Calculated properties

Q: What does HSE06 hybrid DFT give for CsMnFeTe3 (No. 20)?
A: The calculated band-gap energy is 0.97 eV.

Q: What does r2SCAN meta-GGA give for Cu7O8 (No. 71)?
A: The formation energy per atom is -0.66 eV atom⁻¹.

Q: What does DFT (PBE) give for Sm3Ru (No. 62) (remark: 4f levels left out)?
A: The calculated band-gap energy is 0.00 eV.

Task: estimate the HSE06 hybrid DFT result for alpha-NaFeO2.
Answer: formation energy per atom -1.75 eV atom⁻¹
In the lab, it shows a formation enthalpy of -698 kJ/mol, or -1.81 eV/atom (trigonal, 298 K).